baddeleyite (zirconium(IV) oxide), complex formed by a substitutional tantalum impurity at the zirconium site and a substitutional chlorine impurity at the oxygen site (TaZr–ClO), charge +1, spin 1/2, on the O site with 3 Zr at a mean 2.09 Å, about C1 symmetry, nucleus: Zr with 7 O at 2.04 to 2.32 Å, 4.0 Å from the atom with the most spin by r2SCAN on HSE06 geometries (remark: hardly checked against measurements for such a metal; the isotropic part is numerically unsure by about 3 MHz; the isotropic part lacks core polarization; in a test radical the isotropic part was over 25% off the all-electron value) => a_iso(⁹¹Zr) 4.99 MHz
HfZrO4 [Pc], Al on Zr's site next to interstitial H, polar orthorhombic phase, Hf and Zr in alternate (001) planes, charge +1, spin 1/2, about C1 symmetry, nucleus: Zr with 7 O at 2.04 to 2.25 Å, 2.04 Å from the atom with the most spin by r2SCAN on HSE06 geometries (remark: a lower, rearranged state exists; the isotropic part is numerically unsure by about 3 MHz; the isotropic part lacks core polarization; in a test radical the isotropic part was over 25% off the all-electron value) => a_iso(⁹¹Zr) 13.1 MHz